Simulation summary

formula & space group & theory & bulk modulus K [GPa] \\
\hline
La₄As₃O₄ & Amm2 & r2SCAN & 73 \\
TiWB & Cmcm & r2SCAN & 251 \\
Ca₃AgGa₃ & C2/m & r2SCAN & 47 \\
SmFe₄Al₈ & I4/mmm & r2SCAN & 114 \\